DFT results

Ga2B2N3As (space group Imm2), on the lattice of Al2B2N3As
functional: HLE16
direction-averaged hole mass mh (harmonic mean): 0.730 m_e

CoFeMn2 (space group Amm2, No. 38), under biaxial strain of +0.5% in the (001) plane
functional: PET-MAD-S 1.6 (machine-learned potential)
volume: 10.2 Å³/atom

ordered Hf0.25Zr0.75P (space group P-3m1, No. 164), ordering with P-3m1 symmetry, 5% of pairs unlike
functional: PBEsol
enthalpy of formation: -1.46 eV/atom

BiISr2 (space group P4/mmm, No. 123), ordering with P2/m symmetry, 67% of pairs unlike
functional: HISS
theoretical Eg: 0.32 eV

Ca3GaZn2 (space group P-3m1, No. 164), under biaxial strain of -0.5% in the (10-10) plane
functional: WC
DOS near EF (about ±0.4 eV): 0.565 states/eV per atom

AsGaPt5 (space group P4/mmm, No. 123)
functional: OFR2
volume: 15.6 Å³/atom

ordered Hf0.5Zr0.5Se5 (space group Amm2, No. 38)
functional: optPBE-vdW
volume: 27.5 Å³/atom

AlGa2N2P (space group P3m1, No. 156)
functional: PET-MAD-S 1.6 (machine-learned potential)
volume: 13.7 Å³/atom

N5Nb2Ta2V (space group P-6m2, No. 187)
functional: PET-OMAD-S (machine-learned potential)
min. optical phonon freq. at Γ (imag. as negative): 81.69 cm⁻¹

β-Cl3NY2 (space group C2/m, No. 12), +2.4% [010] uniaxial strain
functional: LDA
theoretical Eg: 1.93 eV

LiO6OsSc2 (space group P2_1/c, No. 14)
functional: HSE06
maximum local spin moment: 2.202 Bohr magnetons

Ti5Co4Cu (space group P4/mmm)
functional: r2SCAN
DOS near EF (about ±0.2 eV): 0.680 states/eV per atom
DOS spin polarization near EF: 37.92 %
maximum local spin moment: 1.308 Bohr magnetons